PBE+D4 predicts that Cd3ZnTe2Se2 (space group Pm) (-1.5% biaxial strain in the (001) plane) has a me* of 0.06 m_e. GW (G0W0@PBE) gives hexagonal ordered ScGa0.5Al0.5O3 (space group P-6m2, No. 187) (P = 16 GPa) a theoretical min. direct gap of 6.136 eV.